Computed values

amorphous SiO2 with 4.1×10¹⁴ OH/cm², tetrakis(dimethylamido)zirconium adsorbed on a full inhibitor layer of (dimethylamino)trimethylsilane (bound by SiMe3(NMe2) + H* → SiC3H9* + C2H7N; 2.8 per nm²), 1.45 nm² supercell | optB88-vdW//r2SCAN+rVV10 (remark: not checked against measurements; one patch of a glass that a learned potential made; the slab has a lower form) | energy change on adsorption of the intact molecule (negative if bound): -1.01 eV